DFT results

[PBE0-D3(BJ)] gaseous Be(OtBu)2: d_Be-O (central atom-ligand bond) = 1.416 Å, intrinsic atomic orbital (IAO) charge of the central Be atom = 1.65 e, q(Be) of the central atom from Bader analysis = 1.72 e